DFT results

Crystal, Symmetry, Functional, Remark, Formation energy [eV per atom]
Y2PdAuAl4, Amm2, r²SCAN, -, -0.81
Zr2NiP2, "P63/mmc, No. 194", N12, doubtful: it includes the strain energy of another functional's geometry, -1.45